According to PBEsol + Boltzmann transport, hcp Ru(0001) under a graphene monolayer (surface unit cell of area 101 Å²) (remark: the same calculation in r2SCAN missed its lab check) has a diffuseness 1 - p of electron scattering (share of drift momentum lost, 0 if specular) of 0.335 and an added resistivity times thickness per surface of a thick film of 2.41 μΩ cm nm.
According to r²SCAN + Boltzmann transport, Si-terminated fluorite NiSi2(111) roughened by a compact island of about half a monolayer of its own atoms (termination whose next layer down is (Ni) at a depth of 0.78 Å, periodic surface cell of 151 Å²) (remark: this method missed its lab check on pure metals) has a diffuseness 1 - p of electron scattering (share of drift momentum lost, 0 if specular) of 0.710 and an added resistivity times thickness per surface of a thick film of 21.51 μΩ cm nm.
At the r²SCAN + Boltzmann transport level, the bcc W(100) surface with randomly deposited O at a coverage of 16.2 atoms/nm² after annealing (averaged over 2 configurations, surface cell area 161 Å²) (remark: this method missed its lab check; the bare face reconstructs in this cell) shows a diffuseness 1 - p of electron scattering (share of drift momentum lost, 0 if specular) of 0.708 and an added resistivity times thickness per surface of a thick film of 13.77 μΩ cm nm.
According to r²SCAN + Boltzmann transport, Al-terminated θ-CuAl2(110) with a flat, clean surface (cut with its top layer 0.77 Å above the next (Cu) layer, primitive surface cell) (remark: this method missed its lab check on pure metals) has a diffuseness 1 - p of electron scattering (share of drift momentum lost, 0 if specular) of 0.248, an added resistivity times thickness per surface of a thick film (averaged over current directions) of 3.25 μΩ cm nm, an added resistivity times thickness per surface of a thick film (current along [001]) of 2.19 μΩ cm nm, an added resistivity times thickness per surface of a thick film (current along [1-10]) of 4.31 μΩ cm nm, a diffuseness 1 - p of electron scattering (share of drift momentum lost, 0 if specular) (before relaxation) of 0.340 and an added resistivity times thickness per surface of a thick film (if it were fully diffuse) of 13.10 μΩ cm nm.
According to PBEsol + Boltzmann transport, bare CsCl-type RhAl(110) with an atomically flat surface ((1×1) surface cell) (remark: the same calculation in r2SCAN missed its lab check on pure metals) has a diffuseness 1 - p of electron scattering (share of drift momentum lost, 0 if specular) of 0.107, an added resistivity times thickness per surface of a thick film (averaged over current directions) of 2.95 μΩ cm nm, an added resistivity times thickness per surface of a thick film (current along [001]) of 1.84 μΩ cm nm, an added resistivity times thickness per surface of a thick film (current along [1-10]) of 4.09 μΩ cm nm, a diffuseness 1 - p of electron scattering (share of drift momentum lost, 0 if specular) (before relaxation) of 0.100 and an added resistivity times thickness per surface of a thick film (if it were fully diffuse) of 27.70 μΩ cm nm.
At the LAK + Boltzmann transport level, face-centered cubic Ir(110) with a 0.5 ML homoepitaxial adlayer of randomly occupied lattice sites (averaged over 2 configurations, surface cell area 125 Å²) (remark: the same calculation in r2SCAN missed its lab check) shows a diffuseness 1 - p of electron scattering (share of drift momentum lost, 0 if specular) of 0.823, an added resistivity times thickness per surface of a thick film (averaged over current directions) of 5.83 μΩ cm nm, an added resistivity times thickness per surface of a thick film (current along [1-10]) of 4.56 μΩ cm nm and an added resistivity times thickness per surface of a thick film (current along [001]) of 7.10 μΩ cm nm.
According to LAK + Boltzmann transport, Y-terminated CrB-type YSi(010) with a flat, clean surface (cut with its top layer 0.68 Å above the next (Si) layer, primitive surface cell) (remark: the same calculation in r2SCAN missed its lab check on pure metals) has a diffuseness 1 - p of electron scattering (share of drift momentum lost, 0 if specular) of 0.065, an added resistivity times thickness per surface of a thick film (averaged over current directions) of 3.55 μΩ cm nm, an added resistivity times thickness per surface of a thick film (current along [001]) of 1.51 μΩ cm nm, an added resistivity times thickness per surface of a thick film (current along [100]) of 5.61 μΩ cm nm, a diffuseness 1 - p of electron scattering (share of drift momentum lost, 0 if specular) (before relaxation) of 0.066 and an added resistivity times thickness per surface of a thick film (if it were fully diffuse) of 54.80 μΩ cm nm.
According to LAK + Boltzmann transport, IrSi(001)-Si (MnP prototype), flat clean surface (terminated with the top layer 0.79 Å above the next ((Si)) layer, (1×1) surface cell) (remark: the same calculation in r2SCAN missed its lab check on pure metals) has a diffuseness 1 - p of electron scattering (share of drift momentum lost, 0 if specular) of 0.522, an added resistivity times thickness per surface of a thick film (averaged over current directions) of 50.08 μΩ cm nm, an added resistivity times thickness per surface of a thick film (current along [010]) of 0.39 μΩ cm nm, an added resistivity times thickness per surface of a thick film (current along [100]) of 99.78 μΩ cm nm, a diffuseness 1 - p of electron scattering (share of drift momentum lost, 0 if specular) (before relaxation) of 0.558 and an added resistivity times thickness per surface of a thick film (if it were fully diffuse) of 95.97 μΩ cm nm.
According to LAK + Boltzmann transport, a (110)-oriented CsCl-type IrAl surface with extra IrAl lattice sites filled at random to a coverage of 0.5 monolayer (averaged over 2 configurations, surface cell area 101 Å²) (remark: the same calculation in r2SCAN missed its lab check on pure metals; a wider cell would probably scatter more) has a diffuseness 1 - p of electron scattering (share of drift momentum lost, 0 if specular) of 0.438, an added resistivity times thickness per surface of a thick film (averaged over current directions) of 21.36 μΩ cm nm, an added resistivity times thickness per surface of a thick film (current along [001]) of 17.18 μΩ cm nm and an added resistivity times thickness per surface of a thick film (current along [1-10]) of 25.68 μΩ cm nm.
According to r²SCAN + Boltzmann transport, bcc Mo(211) slab with one Si adsorbate atom per surface supercell (surface unit cell of area 146 Å²) (remark: this method missed its lab check) has a diffuseness 1 - p of electron scattering (share of drift momentum lost, 0 if specular) of 0.586, an added resistivity times thickness per surface of a thick film (averaged over current directions) of 6.72 μΩ cm nm, an added resistivity times thickness per surface of a thick film (current along [1-1-1]) of 5.91 μΩ cm nm, an added resistivity times thickness per surface of a thick film (current along [01-1]) of 7.53 μΩ cm nm, a diffuse-scattering cross-section per defect of 29.5 Å² and a rise in resistivity times thickness over the clean surface's, scaled to one defect per nm² of 3.38 μΩ cm nm.
At the LAK + Boltzmann transport level, hcp Ru(0001) with one surface Ru vacancy per cell (surface unit cell of area 101 Å²) (remark: the same calculation in r2SCAN missed its lab check) shows a diffuseness 1 - p of electron scattering (share of drift momentum lost, 0 if specular) of 0.528, an added resistivity times thickness per surface of a thick film of 3.79 μΩ cm nm, a diffuse-scattering cross-section per defect of 49.9 Å² and a rise in resistivity times thickness over the clean surface's, scaled to one defect per nm² of 3.58 μΩ cm nm.
According to r²SCAN + Boltzmann transport, C49 HfSi2(001) with a flat, clean surface (primitive surface cell) (remark: this method missed its lab check on pure metals) has a diffuseness 1 - p of electron scattering (share of drift momentum lost, 0 if specular) of 0.298, an added resistivity times thickness per surface of a thick film (averaged over current directions) of 19.86 μΩ cm nm, an added resistivity times thickness per surface of a thick film (current along [100]) of 22.38 μΩ cm nm, an added resistivity times thickness per surface of a thick film (current along [010]) of 17.34 μΩ cm nm, a diffuseness 1 - p of electron scattering (share of drift momentum lost, 0 if specular) (before relaxation) of 0.285 and an added resistivity times thickness per surface of a thick film (if it were fully diffuse) of 66.67 μΩ cm nm.
At the PBEsol + Boltzmann transport level, Al-terminated C2/m CuAl(001) with 15.8 O atoms per nm², deposited at random and annealed (mean of 2 samples, cut with its top layer 0.22 Å above the next (Al) layer, termination variant 1, 146 Å² surface cell, cell with β = 125°) (remark: the same calculation in r2SCAN missed its lab check on pure metals; the bare face reconstructs in this cell) shows a diffuseness 1 - p of electron scattering (share of drift momentum lost, 0 if specular) of 0.578, an added resistivity times thickness per surface of a thick film (averaged over current directions) of 13.40 μΩ cm nm, an added resistivity times thickness per surface of a thick film (current along [010]) of 9.38 μΩ cm nm and an added resistivity times thickness per surface of a thick film (current along [100]) of 17.39 μΩ cm nm.
According to r²SCAN + Boltzmann transport, face-centered cubic Cu(111) coated with a thin melt-quenched TiN film (43 atoms/nm² layer, averaged over 2 samples, 89 Å² surface cell) (remark: this method missed its lab check; a learned potential made the layer; so thin a layer can crystallize, which makes the result depend on the cell) has a diffuseness 1 - p of electron scattering (share of drift momentum lost, 0 if specular) of 0.897 and an added resistivity times thickness per surface of a thick film of 10.47 μΩ cm nm.
According to r²SCAN + Boltzmann transport, fcc Cu(111) surface covered by a thin Ru layer quenched from the melt (30 atoms/nm² layer, averaged over 2 samples, 89 Å² surface cell) (remark: this method missed its lab check; a learned potential made the layer; so thin a layer can crystallize, which makes the result depend on the cell) has a diffuseness 1 - p of electron scattering (share of drift momentum lost, 0 if specular) of 0.699 and an added resistivity times thickness per surface of a thick film of 8.16 μΩ cm nm.
According to LAK + Boltzmann transport, Si-terminated C54 TiSi2(010) with one adsorbed H atom per cell (cut with its top layer 0.72 Å above the next (Ti) layer, 163 Å² surface cell, with a the shortest axis and c the longest) (remark: the same calculation in r2SCAN missed its lab check on pure metals; the bare face reconstructs in this cell) has a diffuseness 1 - p of electron scattering (share of drift momentum lost, 0 if specular) of 0.550, an added resistivity times thickness per surface of a thick film (averaged over current directions) of 10.65 μΩ cm nm, an added resistivity times thickness per surface of a thick film (current along [100]) of 7.27 μΩ cm nm, an added resistivity times thickness per surface of a thick film (current along [001]) of 14.24 μΩ cm nm, a diffuse-scattering cross-section per defect of 17.0 Å² and a rise in resistivity times thickness over the clean surface's, scaled to one defect per nm² of 3.28 μΩ cm nm.
At the LAK + Boltzmann transport level, hcp Ru(0001) under a thin melt-quenched SiC layer (layer of 43 atoms per nm², mean of 2 samples, 101 Å² surface cell) (remark: the same calculation in r2SCAN missed its lab check; a learned potential made the layer) shows a diffuseness 1 - p of electron scattering (share of drift momentum lost, 0 if specular) of 0.611 and an added resistivity times thickness per surface of a thick film of 4.38 μΩ cm nm.
At the PBEsol + Boltzmann transport level, CsCl-type OsAl(110) roughened by a half-monolayer strip of its own atoms between two straight steps (distance between step edges ≈ 12.7 Å, surface repeat unit of 76 Å²) (remark: the same calculation in r2SCAN missed its lab check on pure metals; the bare face reconstructs in a wider cell) shows a diffuseness 1 - p of electron scattering (share of drift momentum lost, 0 if specular) of 0.727, an added resistivity times thickness per surface of a thick film (averaged over current directions) of 7.88 μΩ cm nm, an added resistivity times thickness per surface of a thick film (current along [001], parallel to the steps) of 1.95 μΩ cm nm and an added resistivity times thickness per surface of a thick film (current along [1-10], across the steps) of 13.86 μΩ cm nm.
According to LAK + Boltzmann transport, NbSi₂(101̄1) (C40 phase) with a clean, flat Si-terminated surface (terminated with the top layer 0.50 Å above the next (Nb/Si) layer, (1×1) surface cell) (remark: the same calculation in r2SCAN missed its lab check on pure metals) has a diffuseness 1 - p of electron scattering (share of drift momentum lost, 0 if specular) of 0.603, an added resistivity times thickness per surface of a thick film (averaged over current directions) of 24.55 μΩ cm nm, an added resistivity times thickness per surface of a thick film (current along [1-210]) of 17.41 μΩ cm nm, an added resistivity times thickness per surface of a thick film (current along [10-1-2]) of 31.85 μΩ cm nm, a diffuseness 1 - p of electron scattering (share of drift momentum lost, 0 if specular) (before relaxation) of 0.601 and an added resistivity times thickness per surface of a thick film (if it were fully diffuse) of 40.72 μΩ cm nm.
According to r²SCAN + Boltzmann transport, Os2Al3-type Ru2Al3(110) under a thin melt-quenched TiN layer (layer of 44 atoms per nm², mean of 2 samples, 155 Å² surface cell) (remark: this method missed its lab check on pure metals; a learned potential made the layer; so thin a layer can crystallize, which makes the result depend on the cell) has a diffuseness 1 - p of electron scattering (share of drift momentum lost, 0 if specular) of 0.785, an added resistivity times thickness per surface of a thick film (averaged over current directions) of 40.01 μΩ cm nm, an added resistivity times thickness per surface of a thick film (current along [1-10]) of 23.98 μΩ cm nm and an added resistivity times thickness per surface of a thick film (current along [001]) of 56.06 μΩ cm nm.
According to LAK + Boltzmann transport, C54 TiSi2(001) under a thin melt-quenched TiN layer (layer of 45 atoms per nm², mean of 2 samples, 157 Å² surface cell, with a the shortest axis and c the longest) (remark: the same calculation in r2SCAN missed its lab check on pure metals; a learned potential made the layer; the bare face reconstructs in this cell; so thin a layer can crystallize, which makes the result depend on the cell) has a diffuseness 1 - p of electron scattering (share of drift momentum lost, 0 if specular) of 0.738, an added resistivity times thickness per surface of a thick film (averaged over current directions) of 12.08 μΩ cm nm, an added resistivity times thickness per surface of a thick film (current along [100]) of 13.15 μΩ cm nm and an added resistivity times thickness per surface of a thick film (current along [010]) of 10.98 μΩ cm nm.
According to r²SCAN + Boltzmann transport, fcc Al(111) surface covered by a thin Ta layer quenched from the melt (29 atoms/nm² layer, averaged over 2 samples, 111 Å² surface cell) (remark: this method missed its lab check; a learned potential made the layer; so thin a layer can crystallize, which makes the result depend on the cell) has a diffuseness 1 - p of electron scattering (share of drift momentum lost, 0 if specular) of 0.951 and an added resistivity times thickness per surface of a thick film of 9.01 μΩ cm nm.
According to r²SCAN + Boltzmann transport, CsCl-type NiAl(110) with an ordered adlayer of one O atom per primitive surface cell ((1×1) surface cell) (remark: this method missed its lab check on pure metals; the layer's order was imposed; the layer has no moiré or disorder to scatter from) has a diffuseness 1 - p of electron scattering (share of drift momentum lost, 0 if specular) of 0.820, an added resistivity times thickness per surface of a thick film (averaged over current directions) of 11.36 μΩ cm nm, an added resistivity times thickness per surface of a thick film (current along [001]) of 6.06 μΩ cm nm and an added resistivity times thickness per surface of a thick film (current along [1-10]) of 16.68 μΩ cm nm.
At the PBEsol + Boltzmann transport level, D022 Al3Hf(112) under a thin melt-quenched Al2O3 layer (52 atoms/nm² layer, averaged over 2 samples, 116 Å² surface cell) (remark: the same calculation in r2SCAN missed its lab check on pure metals; a learned potential made the layer) shows a diffuseness 1 - p of electron scattering (share of drift momentum lost, 0 if specular) of 0.846, an added resistivity times thickness per surface of a thick film (averaged over current directions) of 22.37 μΩ cm nm, an added resistivity times thickness per surface of a thick film (current along [11-1]) of 26.19 μΩ cm nm and an added resistivity times thickness per surface of a thick film (current along [1-10]) of 18.53 μΩ cm nm.
According to PBEsol with spin–orbit coupling + Boltzmann transport, I4/mmm Pt2Si(112) under a thin melt-quenched Al2O3 layer (51 atoms/nm² layer, averaged over 2 samples, 137 Å² surface cell) (remark: the same calculation in r2SCAN missed its lab check on pure metals; a learned potential made the layer) has a diffuseness 1 - p of electron scattering (share of drift momentum lost, 0 if specular) of 0.866, an added resistivity times thickness per surface of a thick film (averaged over current directions) of 26.98 μΩ cm nm, an added resistivity times thickness per surface of a thick film (current along [11-1]) of 25.67 μΩ cm nm and an added resistivity times thickness per surface of a thick film (current along [1-10]) of 28.33 μΩ cm nm.
At the PBEsol + Boltzmann transport level, Si-terminated fluorite CoSi2(111) roughened by 0.5 monolayer of its own atoms on random lattice sites (147 Å² surface cell, as-cut distance 0.77 Å from the topmost layer to the (Co) layer beneath, average of 2 structures) (remark: the same calculation in r2SCAN missed its lab check on pure metals; a lower electronic state was found but not used) shows a diffuseness 1 - p of electron scattering (share of drift momentum lost, 0 if specular) of 0.798 and an added resistivity times thickness per surface of a thick film of 14.84 μΩ cm nm.
According to r²SCAN + Boltzmann transport, L12 Al3Lu(111) with a flat, clean surface ((1×1) surface cell) (remark: this method missed its lab check on pure metals) has a diffuseness 1 - p of electron scattering (share of drift momentum lost, 0 if specular) of 0.648, an added resistivity times thickness per surface of a thick film of 14.23 μΩ cm nm, a diffuseness 1 - p of electron scattering (share of drift momentum lost, 0 if specular) (before relaxation) of 0.669 and an added resistivity times thickness per surface of a thick film (if it were fully diffuse) of 21.96 μΩ cm nm.
According to r²SCAN + Boltzmann transport, Al-terminated C15 Al2Sc(111) with a flat, clean surface (terminated with the top layer 1.64 Å above the next ((Sc)) layer, (1×1) surface cell) (remark: this method missed its lab check on pure metals) has a diffuseness 1 - p of electron scattering (share of drift momentum lost, 0 if specular) of 0.507, an added resistivity times thickness per surface of a thick film of 13.37 μΩ cm nm, a diffuseness 1 - p of electron scattering (share of drift momentum lost, 0 if specular) (before relaxation) of 0.503 and an added resistivity times thickness per surface of a thick film (if it were fully diffuse) of 26.39 μΩ cm nm.
At the r²SCAN + Boltzmann transport level, body-centered cubic W(100) covered by a thin melt-quenched TaN overlayer (44 atoms/nm² layer, averaged over 2 samples, 161 Å² surface cell) (remark: this method missed its lab check; a learned potential made the layer; the bare face reconstructs in this cell) shows a diffuseness 1 - p of electron scattering (share of drift momentum lost, 0 if specular) of 0.700 and an added resistivity times thickness per surface of a thick film of 13.62 μΩ cm nm.
According to PBEsol + Boltzmann transport, D022 Al3Ti(112) with 16.4 O atoms per nm², deposited at random and annealed (averaged over 2 configurations, surface cell area 110 Å²) (remark: the same calculation in r2SCAN missed its lab check on pure metals) has a diffuseness 1 - p of electron scattering (share of drift momentum lost, 0 if specular) of 0.846, an added resistivity times thickness per surface of a thick film (averaged over current directions) of 21.34 μΩ cm nm, an added resistivity times thickness per surface of a thick film (current along [11-1]) of 24.79 μΩ cm nm and an added resistivity times thickness per surface of a thick film (current along [1-10]) of 17.89 μΩ cm nm.
According to r²SCAN + Boltzmann transport, fcc Cu(111) with one adsorbed Cu atom per cell (89 Å² surface cell) (remark: this method missed its lab check) has a diffuseness 1 - p of electron scattering (share of drift momentum lost, 0 if specular) of 0.338, an added resistivity times thickness per surface of a thick film of 3.94 μΩ cm nm, a diffuse-scattering cross-section per defect of 12.3 Å² and a rise in resistivity times thickness over the clean surface's, scaled to one defect per nm² of 1.44 μΩ cm nm.
At the r²SCAN + Boltzmann transport level, Os₂Al₃-type Ru₂Al₃(110) with one Cl adatom per surface cell (surface unit cell of area 155 Å²) (remark: this method missed its lab check on pure metals) shows a diffuseness 1 - p of electron scattering (share of drift momentum lost, 0 if specular) of 0.527, an added resistivity times thickness per surface of a thick film (averaged over current directions) of 26.87 μΩ cm nm, an added resistivity times thickness per surface of a thick film (current along [1-10]) of 18.50 μΩ cm nm, an added resistivity times thickness per surface of a thick film (current along [001]) of 35.22 μΩ cm nm, a diffuse-scattering cross-section per defect of 16.9 Å² and a rise in resistivity times thickness over the clean surface's, scaled to one defect per nm² of 8.62 μΩ cm nm.